DFT results

| Compound | Symmetry | Case | Theory | Remark | Result |
|---|---|---|---|---|---|
| bare W(110) versus amorphous Si3N4 with 4.3 F and 4.3 NH per nm² | - | initial uptake of tetrakis(dimethylamido)hafnium after the inhibitor aniline (100 Pa; a full layer wherever it stays), precursor at 10 Pa | transition-state theory on rev-vdW-DF2//r2SCAN+rVV10 (no better than guessing on published processes) | this method missed its lab check on sticking probabilities; first steps on ideal surfaces, not a film's selectivity; one patch of a glass that a learned potential made; the limits are for a further step that takes 1 s or no time; the slab has a lower form; this approach missed its lab check on selectivity; uptake on W(110) is rough | lower limit of log10 of the uptake rate on W(110) over that on fluorinated Si3N4 (150 °C) -4.8; lower limit of log10 of the uptake rate on W(110) over that on fluorinated Si3N4 (250 °C) -4.1; lower limit of log10 of the uptake rate on W(110) over that on fluorinated Si3N4 (350 °C) -3.7; upper limit of log10 of the uptake rate on W(110) over that on fluorinated Si3N4 (150 °C) -3.2; upper limit of log10 of the uptake rate on W(110) over that on fluorinated Si3N4 (250 °C) -2.7; upper limit of log10 of the uptake rate on W(110) over that on fluorinated Si3N4 (350 °C) -2.4 |
| the second intermediate in the aqueous cleavage of the Hf-O bond of Hf(OH)3-OZr(OH)3 (a cluster model of doped or mixed HfO2) by H2O2 (keeping its O-O bond) | - | 3 further explicit waters, etchant at 1 mol/L, a path on which the metal first binds the new group; at this point: with the bond whole and a new group other than water on the metal | B3LYP-D4/C-PCM | - | Hf–O(leaving group) distance 2.196 Å |
| amorphous indium gallium zinc oxide with an atomic ratio of In:Ga:Zn = 3:1:2 | - | O atom (neighbours In at 2.03 Å (which has 5 O), Ga at 2.08 Å (4 O), In at 2.14 Å (6 O), In at 2.19 Å (6 O); H at 2.29 Å; 2.29 Å from the defect) at interstitial H (charge -1; as H on metal; nearest metals Ga at 1.8 Å, In at 1.8 Å, Zn at 2.9 Å, In at 3.0 Å and In at 3.3 Å) | r2SCAN ΔSCF | not checked against measurements; a learned potential made the glass; usually not the lowest form at this charge; without the cell's charged background, about 0.2 eV higher per unit of positive charge | O 1s chemical shift in binding energy, referenced to the average of all O sites in the defect-free film 0.05 eV |
| α-quartz silica | P3$_{2}$21 | Mg-on-Si substitution adjacent to a N-on-O substitution, charge 0, spin 1/2, about C1 symmetry, nucleus: Si with 4 O at 1.60 to 1.71 Å, 2.87 Å from the atom with the most spin | HSE06 | the isotropic part lacks core polarization | isotropic ²⁹Si hyperfine parameter A$_{iso}$ -3.80 MHz; A$_{dip}$(²⁹Si) (A∥ = A$_{iso}$ + 2A_dip) -2.09 MHz |
| gaseous AlBr | - | name: aluminium monobromide | B2GP-PLYP-D3(BJ)//ωB97X-D3(BJ) | - | ionisation energy (vertical) 9.04 eV; IP_ad 8.95 eV |
| a-HfO$_{2}$ on a-Al$_{2}$O$_{3}$ | - | O atom (bonded to 4 Hf at 2.09 to 2.62 Å; 1.1 Å into the amorphous HfO2 from the interface) in a stack | HSE06 | one small model of the interface | oxygen partial atomic charge (IAO scheme, ground state) -0.78 e |
| macedonite (lead titanate) | - | F-on-O substitution, on the 1b site with 1 Ti neighbours at a mean 1.76 Å, in the growth that favours it most, with chemical potentials relative to the elements of -3.84 eV for F and -2.69 eV for O | r2SCAN with HSE06 band edges | not checked against measurements | formation energy E$_{f}$ of the defect with charge +1 for a Fermi level at the top of the valence band -1.44 eV; formation energy for E$_{F}$ in the middle of the band gap 0.09 eV |
| RuCl2(CO)2* dissociation to RuCl2(CO)* + CO* on RuAl(100)-Al | - | - | RPBE//rev-vdW-DF2 | - | forward barrier E$_{a}$,fwd, referenced to the adsorbed reactant 1.17 eV |
| short-circuited RhAl(001)/Al$_{0.67}$Sc$_{0.33}$N(0001)/RhAl(001) capacitor with a wurtzite film and Al-terminated electrodes | - | 8 cation planes thick, ordered alloy with zigzag chains of the rarer cation, CsCl-type RhAl strained to fit the film, abrupt single-domain model, at the interface that the polarization points away from | r2SCAN+rVV10 | not checked against measurements; the electrode is strained by up to 5.3% | d$_{int}$ (last cation plane of the film to first plane of the electrode) 2.48 Å; buckling of the interfacial electrode plane 0.47 Å; Bader charge per unit area of the electrode half nearer the interface 6.83 e/nm²; mean N Bader charge (outermost N sites of the film) -2.28 e; maximum N–cation rumpling at the film's termination (positive for N outward) 0.66 Å |
| a free-standing (001) film of 6 cation layers cut from monoclinic (P21/c) HfO2 | - | with 1 × (3 O replaced by 2 N) on each face per 26 Å² cell | one-shot HSE06 on r2SCAN+rVV10 orbitals and geometries | not checked against measurements; the k-mesh can miss a band edge | ionisation energy (mean of both faces) 7.48 eV; E$_{ea}$ averaged over the two sides 2.76 eV; calculated band gap (counting any surface states) 4.72 eV |
| a single Cu adatom on Si(111), with one Cl on each top Si atom | - | - | transition-state theory on rev-vdW-DF2 with r2SCAN+rVV10's prefactor | the same calculation in r2SCAN+rVV10 missed its lab check on barriers; only a scale, as the barrier is under 3 kT | adatom hop rate per path along the easy diffusion direction at 250 °C 1.6e+11 s⁻¹; adatom hop rate per path along the easy diffusion direction at 400 °C 2.7e+11 s⁻¹ |
| initially bare bixbyite In2O3(111), after adsorbing 6.8 H per nm² | - | removal of one surface atom as H2O(g), 1.78 nm² cell | rev-vdW-DF2//r2SCAN+rVV10 | not checked against measurements; a rebuilt layer, which a real surface needn't reach; an upper bound; electrons probably enter the slab's conduction band, so it's sensitive to the cell and method | energy required for removal at the least strongly held site found, any ligands being taken from the surface 0.80 eV |
| La,Gd-codoped polar orthorhombic (Pca2_1) HfO$_{2}$ with La on 6.25% and Gd on 6.25% of the cation sites and compensating vacancies on 3.12% of the O sites | - | stress-free, one quasi-random Hf28La2Gd2O62 cell | LDA | not checked against measurements | lattice parameter a 5.187 Å; b 5.050 Å; c 5.088 Å |
| β-Si3N4 | P63/m | Fe on Si's site, charge -2, spin 2, about Cs symmetry, nucleus: Si with 4 N at 1.65 to 1.76 Å, 3.02 Å from the atom with the most spin, mean of 2 alike | r2SCAN on HSE06 geometries | the isotropic part lacks core polarization | isotropic ²⁹Si hyperfine parameter A$_{iso}$ -0.96 MHz; A$_{dip}$(²⁹Si) (A∥ = A$_{iso}$ + 2A_dip) -0.59 MHz |
| a free-standing (101) film of 8 cation layers cut from polar orthorhombic (Pca21) ZrO2 | - | polar axis c, with 4 H2O taken up on each face per 37 Å² cell | one-shot HSE06 on r2SCAN+rVV10 orbitals and geometries | not checked against measurements; it may have no barrier to the lower form; some molecules are loosely bound and turn easily; sensitive to the arrangement of H; only metastable; the k-mesh can miss a band edge | E$_{ea}$ relative to the bulk conduction-band edge (positively polarised face) -0.24 eV; EA (bulk band edge, negative polar face) 2.67 eV |
| amorphous-phase InGaZnO$_{4}$ | - | In atom (bonded to 5 O; to 6 O without the defect; 2.37 Å from the defect) at an O vacancy (charge +2; the missing O was bonded to 2 In and 2 Zn; nearest metals Zn at 2.2 Å, In at 2.3 Å, In at 2.4 Å, Zn at 2.5 Å and Zn at 3.4 Å) | r²SCAN | not checked against measurements; a learned potential made the glass; without the cell's charged background, about 0.2 eV higher per unit of positive charge; with the core hole its sign may differ | In 1s XPS binding energy shift (initial-state approximation) referenced to the mean of all In sites in the defect-free film -0.04 eV; initial-state chemical shift of the In 1s XPS binding energy from the same atom's defect-free value 0.54 eV |